DFT results

crystal	case	method	remark	result
α-cristobalite SiO2(101) with 4.9 single silanols per nm²	reaction O-SiHCl2* + H2O → O-SiCl2(OH)* + H2 (co-reactant's ligand exchange; following O-H* + SiHCl3 → O-SiHCl2* + HCl; the grafted Si is bonded to one O of the surface), 1.63 nm² cell	HSE06-D3(BJ)//r²SCAN+rVV10	-	lowest unoccupied energy level of the product slab with respect to vacuum, without any gaseous by-product -1.58 eV
β-Si3N4(0001) with respective NH2 and NH surface densities of 6.0 and 6.0 nm⁻²	reaction N-H* + SiHMe(OEt)2 → N-SiHMe(OEt)* + EtOH (first ligand exchange), 1.50 nm² cell	HSE06-D3(BJ)//r²SCAN+rVV10	-	lowest unoccupied energy level of the product slab with respect to vacuum, without any gaseous by-product -0.65 eV
Ge(111), with one H on each top Ge atom	etch step (*Ge)GeBr3 + HCl(g) → *GeH + GeBr3Cl(g) (HCl breaking the last Ge-Ge back bond), 1.25 nm² cell	r²SCAN+rVV10	its k-points omit Γ, so the gap may be too wide	vacuum-aligned lowest unoccupied level of the product slab, free of gaseous products -3.20 eV
H-terminated Si(100)-(2×1) (one H per dimer atom)	etch step (*Si)2(*SiH)Si• + HCl(g) → (*Si)2(*SiH)SiCl + H(g) (the dangling bond taking Cl from HCl), 1.18 nm² cell	r²SCAN+rVV10	its k-points omit Γ, so the gap may be too wide	vacuum-aligned lowest unoccupied level of the product slab, free of gaseous products -3.78 eV